amorphous HfO2 by r²SCAN+rVV10 (remark: a learned potential made the glass) -> mass density (ρm) 9.71 g/cc
glassy Si₄O₅N₂, one Ar atom by r²SCAN on r²SCAN+rVV10 geometries (remark: not checked against measurements; a learned potential made the glass) -> E_sol (most stable site, vs. free gas, < 0 if bound, median of 5 cells) 0.15 eV